Formula & Symmetry & Functional & Volume per atom [Å3/atom] \\
\hline
AlTe & R-3m & r2SCAN+D3(BJ) & 31.3 \\